First-principles data

*CH3CHCH → *CH3CCH + *H over Ru(0001) | harmonic transition-state theory on r2SCAN+rVV10//rev-vdW-DF2 (remark: the same calculation in rev-vdW-DF2 missed its lab check on barriers) | log10 of the rate constant of the forward reaction in s⁻¹ at 200 °C 9.5 | log10 of the rate constant of the forward reaction in s⁻¹ at 300 °C 10.1 | log10 of the rate constant of the forward reaction in s⁻¹ at 400 °C 10.6 | log10 of the site-normalized backward rate constant in s⁻¹ at unit coverages, 300 °C 4.0
*CF2O → *CF2 + *O over Rh(211) | harmonic transition-state theory on RPBE//rev-vdW-DF2 | log10 of the rate constant of the forward reaction in s⁻¹ at 200 °C 4.3 | log10 of the rate constant of the forward reaction in s⁻¹ at 300 °C 5.8 | log10 of the rate constant of the forward reaction in s⁻¹ at 400 °C 6.9 | log10 of the site-normalized backward rate constant in s⁻¹ at unit coverages, 300 °C 1.6 | log10 γ at 300 °C, γ = reaction probability per gas-surface collision -11.3